Computed values

Calculations on an ultrathin sheet of Bi2Sb2Se3Te3 [No. 12] (1 monolayer) with PBE+D3(BJ) yield an enthalpy of formation of -0.17 eV per atom.
Calculations on YCBr [C2/m] with r2SCAN+rVV10 (remark: doubtful: it includes the strain energy of another functional's geometry) yield an enthalpy of formation of -1.44 eV per atom.
Calculations on VSe2 [No. 164] with MACE-MPA-0 (machine-learned potential) (remark: doubtful: it includes the strain energy of another functional's geometry) yield an enthalpy of formation of -0.67 eV per atom.
With PET-OMat-S (machine-learned potential), we obtain for Be2Ge2AsP3 [Pm] an enthalpy of formation of -0.20 eV per atom.